Q: What does binary-encounter-Bethe (BEB) theory on G0W0 levels//ωB97X-D3(BJ) give for gaseous GeCl2 (name: germanium dichloride) (remark: this method missed its lab check)?
A: The maximum total ionisation cross section by electron impact is 10.6 Å².